Simulation summary

crystal; space group; case; functional; remark; solution energy (against bulk Pt and bulk Ti) [eV]
titanium disilicide (TiSi2); Fddd; Pt(Ti); PBEsol on r2SCAN geometries; not checked against measurements; 1.20